First-principles data

formula	space group	method	remark	result
Mg₃LaCa₂	P4/mmm	r²SCAN	-	G 16.3 GPa; modulus of elasticity in tension 41.1 GPa; Poisson's ratio 0.26; density 2.56 g/cm3; bulk modulus −V(∂P/∂V) 28.6 GPa; universal anisotropy factor AU 2.5
CuLaO₃	Pm-3m	r²SCAN	With all its spins parallel, the crystal lies 52 meV per spin above this order in r2SCAN, which is far less than in the model. So its spins don't follow the model, and none of these values can be relied on	mean combined spin moment of each Cu atom and the polarization it induces 0.88 μ_B
FrMnFeF6	Imma	r2SCAN+U	-	effective density of states in the valence band at 300 K 6.4e+19 per cm³; splitting between the top valence band and the next same-spin band 0.60 eV; absolute VBM↑–VBM↓ separation 2.77 eV
CS₂	Cmce	r2SCAN+rVV10	-	distance between the nearest carbon and sulfur atoms 1.55 Å
SnP2Se6	R3	r²SCAN	-	r2SCAN band gap before spin-orbit correction 0.91 eV
K₂CsP₂	C2/m	r2SCAN+rVV10	-	heat of formation -0.48 eV atom⁻¹
V₂CaO₆	C2/m	r²SCAN	-	average Ca Bader charge 1.66 e; average V Bader charge 2.31 e; average O Bader charge -1.05 e
Mg3MnTe4	P-4m2	r2SCAN+rVV10	-	pressure derivative of the band gap -18.3 meV/GPa; calculated change in band gap per unit volumetric strain 0.72 eV; calculated aV (lowest direct gap) 0.66 eV; relative change in magnetic moment per unit volumetric strain, (dM/M)/(dV/V) 0.16; bulk modulus −V(∂P/∂V) 39.6 GPa
MnMo₂Ta₃	Cmmm	r²SCAN	-	interband ε2 at 3 eV 21; interband ε2 at 5 eV 18
Pt₂La₂Ca	P4/mbm	r²SCAN	-	heat of formation -1.02 eV atom⁻¹
YAu8In2	C2/m	r²SCAN	-	CIELAB lightness 84; a* coordinate in CIELAB color space -1; CIELAB b* (+ yellow, − blue) 5; chroma C* 5
TaCaSbO₆	P-31c	r²SCAN	-	electron occupation of the 2p subshell per oxygen atom 5.0; occupied O 2p band center relative to the valence band maximum -1.82 eV
SnMnAg₂Cl₆	R-3	r2SCAN+U+rVV10	-	splitting between the top valence band and the next same-spin band 0.07 eV
Ti₅Si₃B	P6₃/mcm	r²SCAN	-	mean imaginary dielectric constant ε₂ due to interband transitions at wavelengths of 800 to 2500 nm 27
Fe₂VTa	P4/mmm	r²SCAN	-	real part ε1 of the complex permittivity for 633 nm light 0.63; absorptive part ε2 of the complex permittivity for 633 nm light 20
Pt₆YSb	P4/mmm	r²SCAN	-	interband ε2 at 3 eV 18; interband ε2 at 5 eV 9.5